{"compound": "bare (11-20) face of AlN", "system": "neutral Si atom on Al's site, cell area 1.07 nm²", "method": "r2SCAN+rVV10", "remark": "the reference has a trapped carrier, so it depends on that one's depth; charges from the smooth valence density", "Bader charge of the Si atom (in the top atomic layer) [e]": 2.26, "Bader charge of the Si atom (in the second atomic layer) [e]": 3.04, "Bader charge of the Si atom (in the third atomic layer) [e]": 3.03, "Bader charge of the Si atom (in the fifth atomic layer) [e]": 3.04}
{"compound": "zinc-blende CdS", "space_group": "F-43m", "system": "Si on S's site", "method": "DFT (r2SCAN)", "net atomic charge of Si from Bader analysis, defect charge state +4 [e]": 1.68, "net atomic charge of Si from Bader analysis, defect charge state +2 [e]": 1.61, "net atomic charge of Si from Bader analysis, defect charge state -1 [e]": -0.28}
{"compound": "Si_Mo defect in a free-standing 2H-MoSe2 monolayer", "method": "hybrid DFT (HSE06)", "remark": "such sites, shapes and spins missed their lab check", "q_Bader(Si), charge state -1 [e]": 1.86, "total spin magnetization for charge state -2 [μ_B]": 0.0, "shortest Si–Se bond length, charge state -2 [Å]": 2.45, "q_Bader(Si), charge state -2 [e]": 1.82}
{"compound": "amorphous SiO2 (1.4 free OH per nm²)", "system": "top Si atom (originally bonded to 4 O) carrying 3 hfac (the surface has 3 H on its O atoms), 1.45 nm² supercell", "method": "r2SCAN+rVV10", "remark": "a state may be metastable; another bridge of the slab opens too; crowded by its periodic images; one patch of a glass that a learned potential made; the site is in a strained three-membered ring; the surface is metastable, as it has a lower form", "atomic charge of Si from Bader analysis [e]": 3.37, "Σq_Bader over the ligands [e]": -2.58, "outward relaxation of the Si atom [Å]": 2.48, "shortest Si–surface bond length [Å]": 1.65, "number of bonds anchoring the silicon atom to the surface that remain": 1}
{"compound": "α-GeTe", "space_group": "R3m", "system": "interstitial Si", "method": "r2SCAN+rVV10", "remark": "this charge state isn't settled", "net atomic charge of Si from Bader analysis, defect charge state +4 [e]": 0.77, "net atomic charge of Si from Bader analysis, defect charge state +1 [e]": 0.37, "net atomic charge of Si from Bader analysis, defect charge state -1 [e]": 0.31, "net atomic charge of Si from Bader analysis, defect charge state -2 [e]": 0.26}
{"compound": "rhombohedral yttrium oxyfluoride", "system": "Si dopant on an Y site", "method": "DFT (r2SCAN)", "net atomic charge of Si from Bader analysis, defect charge state +1 [e]": 3.28, "net atomic charge of Si from Bader analysis, defect charge state -1 [e]": 1.69}
{"compound": "alpha-aluminium fluoride", "system": "Si dopant on a F site", "method": "DFT (r2SCAN)", "net atomic charge of Si from Bader analysis, defect charge state +3 [e]": 1.81, "net atomic charge of Si from Bader analysis, defect charge state +2 [e]": 1.07, "net atomic charge of Si from Bader analysis, defect charge state +1 [e]": 0.34, "net atomic charge of Si from Bader analysis, defect charge state 0 [e]": -0.55, "net atomic charge of Si from Bader analysis, defect charge state -1 [e]": -1.16, "net atomic charge of Si from Bader analysis, defect charge state -2 [e]": -1.88}
{"compound": "cubic boron arsenide", "space_group": "F-43m", "system": "Si dopant on an As site", "method": "DFT (r2SCAN)", "net atomic charge of Si from Bader analysis, defect charge state -1 [e]": 2.21}
{"compound": "HfZrO4", "space_group": "P-1", "system": "Si on Zr's site, an ordered alloy", "method": "DFT (r2SCAN)", "net atomic charge of Si from Bader analysis, defect charge state +4 [e]": 3.31, "net atomic charge of Si from Bader analysis, defect charge state +2 [e]": 3.31, "net atomic charge of Si from Bader analysis, defect charge state 0 [e]": 3.27, "net atomic charge of Si from Bader analysis, defect charge state -1 [e]": 2.50, "net atomic charge of Si from Bader analysis, defect charge state -2 [e]": 1.86}